First-principles data

CoFe (space group C2/m, monoclinic) by PBEsol → theoretical band gap 0.00 eV; vs expt.: CoFe (phase not stated): band gap = 0 eV (metallic, no gap)
Al2S3 (space group Cc, monoclinic), on the lattice of Ga2S3 by WC → theoretical band gap 2.58 eV; vs expt.: unstrained Al2S3 (wurtzite): band gap = 4.1 eV (298 K)
AsBiCaMn (space group I4/mmm, tetragonal), +4.5% biaxial strain in the (001) plane, other dimensions held by HSE03 (remark: doubtful: the step to a band edge, which was taken from another method's bands, may not hold here) → theoretical band gap 0.46 eV
Hf2Se6Zr (space group P-3m1, trigonal), -0.8% biaxial strain in the (0001) plane by HSE06@PBE → theoretical band gap 0.88 eV
GeSc3SbSe7 (space group P3m1) by PBE → theoretical band gap 0.86 eV
MoSTe (space group R3m, rhombohedral), +3.6% biaxial strain in the (0001) plane by HSE06@PBE → theoretical band gap 0.58 eV
CHf4N3 (space group Pm-3m, cubic), on the lattice of Nb4CN3 by PBEsol → theoretical band gap 0.00 eV
GeO4Zr (space group Cmmm, orthorhombic), at 1.5 GPa by GW (G₀W₀@PBE) → theoretical band gap 2.86 eV
CuPt-ordered In0.5Ga0.5Sb by r2SCAN → theoretical band gap 0.00 eV; vs expt.: In0.5Ga0.5Sb (alloy, F-43m): band gap = 0.43 eV
GeO7SiY2 (space group Cm, monoclinic), +3% uniaxial strain along [001] by HSE06@PBE → theoretical band gap 6.31 eV
AuCu3O2 (space group R-3m) by PBE+D3(BJ) → theoretical band gap 0.42 eV
ordered InTe0.5Se0.25S0.25 (space group Fmm2, orthorhombic), +2% biaxial strain in the (010) plane by PBE → theoretical band gap 0.00 eV
PdSiTi (space group F-43m, cubic) by r2SCAN → theoretical band gap 0.87 eV
beta-quartz O2Si, +1.5% uniaxial strain along [1-100], other dimensions held by HSE06@PBE → theoretical band gap 7.38 eV; vs expt.: unstrained O2Si (amorphous, fused silica): band gap = 8.9 eV
AsClGaLi (space group I212121, orthorhombic), at 6 GPa by HSE06@PBE → theoretical band gap 1.68 eV
LiSbCr4O8 (space group Imm2) by HSE06 → theoretical band gap 2.48 eV